Simulation summary

crystal  space group  system  method  calculated smallest direct gap [eV]
Al3B2P5  I-4m2  on the lattice of Al3B2As5  B1WC  1.728
C20H8N2S4  P21/c  -  rVV10  1.808
HgN2  C2/m  -  PBEsol+SOC  1.067
SrCu6F8  R-3  +0.75% biaxial strain in the (0001) plane  evGW0@r2SCAN  1.977